Computed values

amorphous SiO2 with 4.1 OH per nm², band of the Si-O stretch of O bonded to Hf and Si (mixed with the bend of OH bonded to Hf and Si; Si-O stretch of OH bonded to Si; the lower in wavenumber of 2 such; one mode per cell) at the reacting site before the step O-H* + (O)2HfCl2* → (O)3HfCl* + HCl (earlier: HfCl4 binds at O-H and loses Cl as HCl, then the grafted group loses Cl as HCl to another O-H), 1.5 nm² cell by rev-vdW-DF2 (remark: such values missed their lab check in r2SCAN+rVV10; one small patch, and a learned potential made the glass) -> harmonic wavenumber 986 cm-1